Computed values

The neutral vanadium vacancy in hexagonal Nb$_3$V$_2$N$_5$ [P-6m2] (40-atom host supercell, chemical potentials taken from the elemental phases) was studied in mBEEF (remark: doubtful: it includes the strain energy of another functional's geometry), where its formation enthalpy equals 3.93 eV. Within r2SCAN, the neutral La vacancy (next to 3 As, 1 S and 2 Te) in orthorhombic ordered La$_2$AsTe$_{0.5}$S$_{0.5}$ [Imma] (32-atom host supercell, chemical potentials taken from the elemental phases) is found to have a formation enthalpy of 3.19 eV. A neutral In-on-Al antisite (site 2 of 7) in InAl7P6As2 [Cm] (32-atom cell, from the pure elements) was studied in HSE06, where its formation enthalpy equals 0.81 eV. A neutral Zr-on-Pb antisite in hexagonal Zr$_5$Pb$_3$Se [P6$_3$/mcm] (36-atom host supercell, chemical potentials taken from the elemental phases) was studied in HSE06 (remark: doubtful: it includes the strain energy of another functional's geometry), where its formation enthalpy equals 1.78 eV. Within PET-OMat-S (machine-learned potential), the neutral S vacancy (site 1 of 2) in tetragonal ordered Cs$_{0.5}$Rb$_{0.5}$NaS [P4mm] (48-atom host supercell, chemical potentials taken from the elemental phases) is found to have a formation enthalpy of 3.87 eV. A neutral Hg-on-Cd antisite (site 7 of 7) in trigonal ordered Cd$_{0.875}$Hg$_{0.125}$S [P3m1] (48-atom host supercell, chemical potentials taken from the elemental phases) was studied in r2SCAN+rVV10, where its formation enthalpy equals 1.19 eV. A neutral Sc-on-Cr antisite (site 2 of 2) in ScVCr2O6 [R3] (40-atom cell, from the pure elements) was studied in r2SCAN, where its formation enthalpy equals -3.40 eV. Within LDA, a neutral Zn-on-Mg antisite (next to 8 Mg and 4 Zn) in Mg5ZnIn2 [C2/m] (32-atom cell, from the pure elements) (remark: doubtful: it includes the strain energy of another functional's geometry) is found to have a formation enthalpy of 0.04 eV. Within r2SCAN, neutral He in an interstitial position in monoclinic HfVSi$_2$O$_7$ [C2] (33-atom host supercell, chemical potentials taken from the elemental phases) is found to have a formation enthalpy of 0.58 eV. Within r2SCAN+rVV10, the neutral Cs vacancy (next to 3 As and 9 Cs) in hexagonal caesium arsenide (Cs$_3$As) [P6$_3$cm] (24-atom simulation cell, Cs-rich chemical potentials) is found to have a formation enthalpy of 1.18 eV. A neutral Pd-on-Rh antisite (site 2 of 3) in Y4Rh3Pd [P4/mmm] (32-atom cell, from the pure elements) was studied in r2SCAN, where its formation enthalpy equals -0.04 eV. Within PBEsol, a neutral Ni-on-Co antisite (site 1 of 3) in tetragonal Co$_3$PdNi$_3$ [I4mm] (35-atom host supercell, chemical potentials taken from the elemental phases) is found to have a formation enthalpy of -0.01 eV. Within r2SCAN+D3(BJ), a neutral In-on-Ca antisite in rhombohedral CaIn$_2$TiO$_6$ [R3] (40-atom host supercell, chemical potentials taken from the elemental phases) is found to have a formation enthalpy of 4.53 eV. Within LDA, a neutral Sb vacancy (site 5 of 6) in InGaAl4Sb6 [P1] (24-atom cell, from the pure elements) (remark: doubtful: it includes the strain energy of another functional's geometry) is found to have a formation enthalpy of 3.20 eV. Within r2SCAN+rVV10, a neutral Al-on-Cu antisite in tetragonal Ti$_4$CuAl [P4/mmm] (24-atom host supercell, chemical potentials taken from the elemental phases) (remark: doubtful: it includes the strain energy of another functional's geometry) is found to have a formation enthalpy of -0.38 eV. Within optB88-vdW, a neutral O interstitial in Hf3Pd4Ge2Si2 [C2/m] (33-atom cell, from the pure elements) (remark: doubtful: it includes the strain energy of another functional's geometry) is found to have a formation enthalpy of -2.63 eV. The neutral Al vacancy (next to 4 P) in monoclinic Ga$_3$Al$_3$P$_4$As$_2$ [Cm] (36-atom host supercell, chemical potentials taken from the elemental phases) was studied in TM (remark: doubtful: it includes the strain energy of another functional's geometry), where its formation enthalpy equals 4.66 eV. A neutral Cu-on-Ni antisite (next to 4 Co and 8 Ni) in tetragonal CoNi$_6$Cu [P4/mmm] (32-atom host supercell, chemical potentials taken from the elemental phases) was studied in PBEsol, where its formation enthalpy equals 0.28 eV. Neutral Li in an interstitial position in monoclinic Ba$_2$SrB$_2$O$_6$ [C2/m] (33-atom host supercell, chemical potentials taken from the elemental phases) was studied in r2SCAN, where its formation enthalpy equals 1.47 eV. The neutral Cd vacancy (site 2 of 3) in trigonal ordered Cd$_{0.75}$Hg$_{0.25}$Te [P3m1] (32-atom host supercell, chemical potentials taken from the elemental phases) was studied in MACE-MPA-0 (machine-learned potential), where its formation enthalpy equals 1.46 eV. Within MACE-MPA-0 (machine-learned potential), a neutral Al vacancy (6-fold site) in Sc3Cu2Al7 [C2/m] (36-atom cell, from the pure elements) is found to have a formation enthalpy of 1.56 eV. Within r2SCAN, a neutral Pt vacancy in Fe2Pt [Pnma] (24-atom cell, Fe-rich) is found to have a formation enthalpy of 1.95 eV. A neutral Y vacancy (next to 3 As, 2 Bi and 1 Se) in Y4BiAs2Se [P2/m] (32-atom cell, from the pure elements) was studied in PET-OMat-S (machine-learned potential), where its formation enthalpy equals 3.13 eV. Within r2SCAN, a neutral Al vacancy (site 2 of 6) in Al3PAsSb [P1] (48-atom cell, from the pure elements) (remark: doubtful) is found to have a formation enthalpy of 3.46 eV.